* monoclinic Al₃GaPAs₂Sb [Cm, monoclinic]: MACE-MPA-0 (machine-learned potential) volume per atom 24.0 Å³ per atom